DFT (r2SCAN) predicts that a neutral S vacancy in Ni₆SiS₂ (I4̄m2) (sulfur-rich environment) has a formation energy of 2.71 eV.